Calculated properties

Crystal & Space group & Case & Functional & Remark & Result \\
\hline
AuGaS2 & P3m1 & on the lattice of InGaS2 & r²SCAN+D3(BJ) & - & density of states within about 0.2 eV of the Fermi energy 0.544 states/eV per atom \\
Ba1 C2 & No. 191 & - & DFT-LDA & doubtful & density of states within about 0.2 eV of the Fermi energy 0.227 states/eV per atom \\
Al1 N3 W2 & No. 71 & - & GGA-PBEsol & - & density of states within about 0.2 eV of the Fermi energy 0.258 states/eV per atom \\
C3 Ge1 Pb3 Sn1 & No. 6 & under biaxial strain of +2% in the (100) plane & RPBE & - & density of states within about 0.2 eV of the Fermi energy 0.179 states/eV per atom \\
S3 W1 & No. 221 & - & PBE+D3(BJ) & - & density of states within about 0.2 eV of the Fermi energy 0.630 states/eV per atom; mean Fermi velocity ⟨v$_F$⟩ 5.323 10⁵ m/s; relative total energy (P4/nmm phase taken as zero) 42.84 meV atom⁻¹ \\
Cd1 Ge1 Lu1 & No. 186 & - & r²SCAN & - & density of states within about 0.2 eV of the Fermi energy 0.354 states/eV per atom \\
purple gold (AuAl$_2$) & - & +1.5% uniaxial deformation along [001] & GGA-PBE & - & density of states within about 0.2 eV of the Fermi energy 0.308 states/eV per atom; mean Fermi velocity ⟨v$_F$⟩ 10.81 10⁵ m/s; energy difference ΔE with respect to the unstrained lattice 0.896 meV atom⁻¹; uniaxial stress (tension positive) 1.006 GPa \\
As2 Fe2 K1 & No. 139 & - & GGA-PBEsol & - & density of states within about 0.2 eV of the Fermi energy 0.847 states/eV per atom; spin polarisation near the Fermi level -65.08 %; maximum local spin moment 0.812 μ_B \\
Au3 Ni3 Sn2 & No. 25 & - & GGA-PBE & - & density of states within about 0.2 eV of the Fermi energy 0.583 states/eV per atom \\
P1 S3 Ti1 & No. 148 & - & r²SCAN & - & density of states within about 0.2 eV of the Fermi energy 0.244 states/eV per atom; spin polarisation near the Fermi level -37.85 %; maximum local spin moment 0.850 μ_B \\
KCu4Se3 & P4/mmm & - & GGA-PBEsol & - & density of states within about 0.2 eV of the Fermi energy 0.393 states/eV per atom \\
ordered Sn$_{0.25}$Si$_{0.25}$Ge$_{0.5}$ & No. 160 & biaxially strained by -3% in the (0001) plane, cell otherwise fixed & GGA-PBEsol & - & density of states within about 0.2 eV of the Fermi energy 0.107 states/eV per atom; energy difference ΔE with respect to the unstrained lattice 23.98 meV atom⁻¹; mean biaxial stress (tension positive) -5.273 GPa \\
NbPtS2Se2 & C2/m & - & rev-vdW-DF2 & - & density of states within about 0.2 eV of the Fermi energy 0.593 states/eV per atom \\
ScTi6Nb & P-6m2 & - & GGA-PBE & - & density of states within about 0.2 eV of the Fermi energy 1.144 states/eV per atom \\
B2 C2 Cd3 Pb3 & No. 187 & - & DFT-LDA & - & density of states within about 0.2 eV of the Fermi energy 0.428 states/eV per atom \\
Ca2N & R-3m & - & GGA-PBE & - & density of states within about 0.2 eV of the Fermi energy 0.295 states/eV per atom; mean Fermi velocity ⟨v$_F$⟩ 4.679 10⁵ m/s \\
Te & No. 221 & +2.25% shear, axes [100] and [001] & revPBE & - & density of states within about 0.2 eV of the Fermi energy 0.540 states/eV per atom; mean Fermi velocity ⟨v$_F$⟩ 16.11 10⁵ m/s \\
C1 Si1 Sn1 Ta1 & No. 31 & - & DFT-LDA & - & density of states within about 0.2 eV of the Fermi energy 0.468 states/eV per atom \\
Au7 Pd1 & No. 65 & - & GGA-PBEsol & - & density of states within about 0.2 eV of the Fermi energy 0.327 states/eV per atom \\
Ag3Cu2NiSn2 & Pm & +4.5% biaxial strain in the (001) plane & GGA-PBEsol & - & density of states within about 0.2 eV of the Fermi energy 0.372 states/eV per atom; energy difference ΔE with respect to the unstrained lattice 28.23 meV atom⁻¹; mean biaxial stress (tension positive) 6.123 GPa \\
Si2 Sn1 & No. 164 & - & GGA-PBEsol & - & density of states within about 0.2 eV of the Fermi energy 0.271 states/eV per atom \\
MgNiPCl & I-4m2 & - & DFT-LDA & - & density of states within about 0.2 eV of the Fermi energy 0.715 states/eV per atom \\
ordered Hf$_{0.75}$Ti$_{0.25}$N & No. 12 & biaxially strained by +1.5% in the (010) plane, cell otherwise fixed & GGA-PBEsol & - & density of states within about 0.2 eV of the Fermi energy 0.382 states/eV per atom \\
MgPd & Pm-3m & on the lattice of MgAu & GGA-PBEsol & - & density of states within about 0.2 eV of the Fermi energy 0.476 states/eV per atom; mean Fermi velocity ⟨v$_F$⟩ 7.884 10⁵ m/s \\